First-principles data

compound & symmetry & system & theory & remark & result & expt. \\
\hline
Ta$_2$SrBaO$_7$ & #71 & - & r²SCAN & - & shear modulus 76 GPa; Young's modulus 191 GPa & - \\
IrMg$_3$O$_6$ & #148 & - & r2SCAN with the gap of HSE06, with independent particles & - & film's extinction coefficient k at 248 nm 0.29; film's refractive index n at 248 nm 1.34 & - \\
GaNi$_3$Pr$_4$ & #25 & - & r²SCAN & 4f moments left out & net moment 0.00 μB per atom & - \\
AgSc$_3$O & #140 & - & r2SCAN+rVV10 & - & net moment 0.00 μB per atom & - \\
chalcopyrite CdSiAs2 & I-42d & - & HSEsol, of the electrons alone, at long wavelengths & - & birefringence 0.017; refractive index 3.268 & - \\
Al$_6$Fe & #63 & - & r²SCAN & - & resistivity at 300 K 40.9 μΩ cm & - \\
Al$_2$Te$_3$ & #9 & - & HSE & - & lattice thermal conductivity along a at 300 K by the Boltzmann equation in HSE06 2.62 W/(m K); lattice thermal conductivity along b at 300 K by the Boltzmann equation in HSE06 2.33 W/(m K); lattice thermal conductivity along c at 300 K by the Boltzmann equation in HSE06 3.67 W/(m K); free path beyond which half of the heat is carried at 300 K by the Boltzmann equation in HSE06 65.9 nm; mean lattice thermal conductivity with one isotope of each element at 300 K by the Boltzmann equation in HSE06 2.89 W/(m K); share of the heat-carrying phonons' scattering that is by four-phonon collisions at 300 K by the Boltzmann equation in HSE06 13.7 % & - \\
AuAsS & Pca21 & - & AMSET (on HSE06's bands) & - & mobility of electrons in the photodiode 317.4 cm²/(V s); mobility of holes in the photodiode 107.1 cm²/(V s) & - \\
KBO$_2$ & #167 & - & HSE & - & calculated band gap 5.98 eV & - \\
Ga$_3$CuAs$_2$Te$_2$ & #115 & - & HSE & - & calculated band gap 0.93 eV & - \\
RuNi$_3$Si$_2$ & #26 & (010) surface plane, spin polarisation off & r²SCAN & - & surface energy 2.15 J/m² & - \\
Zr$_2$YN$_3$ & #71 & - & r²SCAN & - & volume 12.8 Å³ per atom & - \\
SrGeN & #166 & - & r2SCAN+rVV10 & - & shear modulus 17 GPa; Young's modulus 48 GPa & - \\
InSc$_3$Na$_4$Si$_8$O$_{24}$ & #3 & - & r²SCAN & - & bulk modulus 111 GPa & - \\
mullite-type Al$_4$Bi$_2$O$_9$ & - & - & HSE & - & net moment 0.00 μB per atom & - \\
VO$_2$(B) & #12 & - & r2SCAN+U & - & energy of formation -2.46 eV per atom & VO2 (P21/c): formation enthalpy = -2.46 eV/atom (298 K) \\
Ti$_2$Tl$_2$O$_5$ & #12 & - & HSE & - & calculated least direct gap 3.40 eV & - \\
ordered In$_{0.75}$Al$_{0.25}$Sb & #215 & - & Boltzmann equation in r2SCAN+rVV10 & - & share of the lattice thermal conductivity that is tunnelling between modes at 300 K by the Boltzmann equation in r2SCAN 0.87 %; ratio of the best direction's lattice thermal conductivity to the worst's at 300 K by the Boltzmann equation in r2SCAN 1.00; lattice thermal conductivity in its worst direction at 300 K by the Boltzmann equation in r2SCAN 12.19 W/(m K); mean width of the phonons, as a share of their frequency, at 300 K by the Boltzmann equation in r2SCAN 0.75 %; mean lattice thermal conductivity in r2SCAN with dispersion forces at 300 K 12.2 W/(m K) & - \\
Mo$_2$Mg$_4$O$_9$ & #165 & - & HSE & - & calculated band gap 1.46 eV & - \\
Mg4ZnSe5 & Cmc21 & - & r²SCAN & - & volume 25.5 Å³ per atom & - \\
CuK$_2$Br$_3$ & #62 & (013) surface plane & r²SCAN & - & surface energy 0.14 J/m² & - \\
AlZr$_3$C & #63 & - & r²SCAN & - & mean ε2 of the transitions between bands from 800 to 2500 nm 18.5; mean absorption of a small sphere in water from 700 to 1350 nm 6.7 μm² per μm³; mean absorption of a small sphere in water from 400 to 700 nm 15.4 μm² per μm³ & - \\
RuSe2 & Pa-3 & - & r2SCAN's bands fitted to HSE06's (with spin-orbit coupling) & - & band gap of the bands used, in HSE06 with spin-orbit coupling 1.24 eV & - \\
chalcopyrite CdGeP2 & I-42d & - & HSE & - & calculated least direct gap 1.67 eV; calculated band gap with spin-orbit coupling 1.67 eV & band gap = 1.8 eV (chalcopyrite, 298 K) \\
cubic HfPbO$_3$ & #221 & - & G0W0 from r2SCAN, with spin-orbit coupling where it matters, averaged at 300 K, over all directions & - & mean hole mass by G0W0 1.11 mₑ & - \\
InMg$_2$AgSe$_4$ & #8 & - & r2SCAN with the gap of HSE06, with independent particles & - & highest principal refractive index at 1310 nm 2.46 & - \\
BiZr$_3$Te & #129 & - & r2SCAN+rVV10 & - & volume 25.5 Å³ per atom & - \\
ordered ZnSe$_{0.2}$S$_{0.8}$ & #82 & temperature: 900, bands: hse06, carriers: electrons, doping: 19 & phonons at Γ and the response to a field (r2SCAN) & - & static permittivity, as AMSET was given it 8.7; polar phonon's effective energy 40 meV & - \\
Nb$_2$B$_3$ & #63 & - & G0W0 from r2SCAN & - & lifetime of electrons at 2 eV by G0W0 12.5 fs; inelastic mean free path of electrons at 2 eV by G0W0 6.8 nm; inelastic mean free path of electrons at 5 eV by G0W0 1.1 nm; lifetime of holes at 2 eV by G0W0 14.6 fs; inelastic mean free path of holes at 2 eV by G0W0 5.3 nm & - \\
Sc4SbS3 & P63/mmc & (10-16) surface & r²SCAN & - & surface energy 0.94 J/m² & - \\
zinc-blende AlP & #216 & - & r2SCAN's bands fitted to HSE06's (with spin-orbit coupling) & - & band gap of the bands used, in HSE06 with spin-orbit coupling 2.26 eV & - \\
monoclinic Cu$_2$SiS$_3$ & - & - & r²SCAN & - & lattice thermal conductivity along a at 300 K by the Boltzmann equation in r2SCAN 4.90 W/(m K); lattice thermal conductivity along b at 300 K by the Boltzmann equation in r2SCAN 4.23 W/(m K); lattice thermal conductivity along c at 300 K by the Boltzmann equation in r2SCAN 4.70 W/(m K); free path beyond which half of the heat is carried at 300 K by the Boltzmann equation in r2SCAN 122.5 nm; mean lattice thermal conductivity with one isotope of each element at 300 K by the Boltzmann equation in r2SCAN 4.56 W/(m K); share of the heat-carrying phonons' scattering that is by four-phonon collisions in r2SCAN at 300 K 13.23 % & thermal conductivity = 1.2 W/(m K) (low-temperature allotrope, polycrystal, 298 K) \\